DFT-HSE06 predicts that V_{Ti}[0] in Pd5Ti2 (space group P-1, #2) (28-atom cell) has a density of states within about 0.4 eV of the Fermi level of 0.512 states/eV per atom.